DFT results

Formula & Symmetry & Case & Method & Density of states within about 0.4 eV of the Fermi energy [states/eV per atom] \\
\hline
W7Co6 & R-3m & - & HSE & 0.514 \\
Hf6VAs2 & P31m & Zr substituting for Hf (12-fold site), 1 in 18 & r²SCAN+SOC & 0.716 \\